Compound & Case & Theory & Remark & Result \\
\hline
amorphous HfO$_2$ with 6.7 OH per 100 Å² of surface & HfCl4 adsorbed on a full inhibitor layer of CF3COOH (bound by CF3COOH + OH* → C2O2F3* + H2O; 4.2 per nm²), slab cell with a surface area of 1.19 nm² & r2SCAN+rVV10 & one patch of a glass that a learned potential made & shortest distance from the molecule's Cl to the surface's H 2.43 Å; height of the precursor's Hf above the undisturbed layer's top heavy atom 0.9 Å; net Bader charge of the adsorbed molecule 0.06 e \\
amorphous Al$_2$O$_3$ with 7.2 OH per 100 Å² of surface & MoO2Cl2 adsorbed on a full inhibitor layer of pinacolborane (bound by HBpin + H* → BC6H12O2* + H2; 2.7 per nm²), less one molecule per cell,, slab cell with a surface area of 1.11 nm² & r2SCAN+rVV10 & one patch of a glass that a learned potential made; the slab has a lower form & shortest distance from the molecule's Cl to the surface's H 2.40 Å; shortest distance from the molecule's O to the surface's H 2.01 Å; shortest distance from the molecule's Mo to the surface's O 2.11 Å; height of the precursor's Mo above the undisturbed layer's top heavy atom -2.0 Å; net Bader charge of the adsorbed molecule -0.15 e \\
amorphous SiO$_2$ with 4.1 OH per 100 Å² of surface & MoO2Cl2 adsorbed on a full inhibitor layer of phenylphosphonic acid (bound by PhPO3H2 + OH* → PC6H6O3* + H2O; 3.4 per nm²), less one molecule per cell,, slab cell with a surface area of 1.45 nm² & r2SCAN+rVV10 & one patch of a glass that a learned potential made; the slab has a lower form & shortest distance from the molecule's Cl to the surface's H 2.50 Å; shortest distance from the molecule's Mo to an inhibitor's O 2.11 Å; height of the precursor's Mo above the undisturbed layer's top heavy atom -2.0 Å; net Bader charge of the adsorbed molecule -0.11 e \\
hydroxylated hexagonal La2O3(0001), with 10.0 OH per nm² & MoCl5 adsorbed on a full inhibitor layer of aniline (bound by aniline + OH* → C6H6N* + H2O; 3.3 per nm²), less one molecule per cell,, 1.20 nm² cell & r2SCAN+rVV10 & the adsorbed precursor is ionized, so this holds only at about one per cell; the slab has a lower form; the surface has many forms, and lower ones may exist & shortest distance from the molecule's Cl to the surface's H 2.30 Å; height of the precursor's Mo above the undisturbed layer's top heavy atom 0.0 Å; net Bader charge of the adsorbed molecule -0.87 e \\